First-principles data

NbW3Se4Te4 (Pm, monoclinic), neutral missing Te atom (VTe) (site 2 of 4), 24-atom cell, μ_i = μ_i(pure element) / OFR2 (remark: doubtful: it includes the strain energy of another functional's geometry) / defect formation energy: 2.78 eV
Ca4Y3ScTe8 (R-3m, rhombohedral), neutral Y self-interstitial (Y_i), 32-atom cell, μ_i = μ_i(pure element) / r²SCAN+SOC (remark: doubtful: it includes the strain energy of another functional's geometry) / defect formation energy: 2.76 eV
Y4AlSe2 (P21/m, monoclinic), neutral missing Y atom (VY) (next to 2 Al and 2 Se), 28-atom cell, μ_i = μ_i(pure element) / DFT-HSE06 (remark: doubtful: it includes the strain energy of another functional's geometry) / defect formation energy: 2.55 eV
NaMgCuF6 (P312, trigonal), neutral Cu self-interstitial (Cu_i), 27-atom cell, μ_i = μ_i(pure element) / DFT-r2SCAN (remark: doubtful) / defect formation energy: -2.02 eV
TiNb5Al2C4 (P-3m1), neutral Al-on-C antisite (next to 6 Nb), 48-atom cell, from the pure elements / SevenNet-0 (machine-learned potential) / defect formation energy: 4.34 eV
Pd5CuIn2 (Pbam, orthorhombic), neutral missing Pd atom (VPd) (site 3 of 3), 32-atom cell, μ_i = μ_i(pure element) / SG4 (remark: doubtful: it includes the strain energy of another functional's geometry) / defect formation energy: 1.63 eV
Hf2ZrSnSe8 (P2/m, monoclinic), neutral Sn antisite on the Hf site (SnHf) (site 2 of 2), 24-atom cell, μ_i = μ_i(pure element) / HSE06+D3(BJ) (remark: doubtful: it includes the strain energy of another functional's geometry) / defect formation energy: 3.71 eV
Ta4Co7Ag (R-3m, rhombohedral), neutral missing Co atom (VCo) (next to 6 Co), 36-atom cell, μ_i = μ_i(pure element) / DFT-r2SCAN / defect formation energy: 1.93 eV
TiNi2CuAl2 (Amm2, orthorhombic), neutral Cu antisite on the Ti site (CuTi), 24-atom cell, μ_i = μ_i(pure element) / DFT (LDA) (remark: doubtful: it includes the strain energy of another functional's geometry) / defect formation energy: 0.46 eV
NbPt7 (C2/m, monoclinic), neutral missing Pt atom (VPt) (next to 1 Nb and 11 Pt), Pt-rich limit, 32-atom supercell / DFT-r2SCAN / defect formation energy: 1.61 eV
ZnIn2 (Fm-3m, cubic), neutral Zn antisite on the In site (ZnIn), Zn-rich limit, 24-atom supercell / r²SCAN+rVV10 / defect formation energy: 0.33 eV
Ti3ZnO (Cmcm), neutral Zn vacancy, 30-atom cell, from the pure elements / DFT-PBEsol / defect formation energy: 2.27 eV
NbV2C2 (R-3m, rhombohedral), neutral missing vanadium atom (Va_V), 35-atom cell, μ_i = μ_i(pure element) / WC (remark: doubtful: it includes the strain energy of another functional's geometry) / defect formation energy: 4.23 eV
Co2Pt3Ni4 (C2/m, monoclinic), neutral missing Pt atom (VPt) (next to 3 Co, 7 Ni and 2 Pt), 36-atom cell, μ_i = μ_i(pure element) / DFT-r2SCAN (remark: doubtful: it includes the strain energy of another functional's geometry) / defect formation energy: 1.83 eV
Sn3Si4 (C2/m), neutral Sn interstitial, 42-atom cell, Si-rich / DFT-PBEsol (remark: doubtful: the cell, or its vacuum, may be too small for this result) / defect formation energy: 1.94 eV
PdMoP2 (P63/mmc, hexagonal), neutral Pd antisite on the Mo site (PdMo), 32-atom cell, μ_i = μ_i(pure element) / DFT-r2SCAN / defect formation energy: 2.33 eV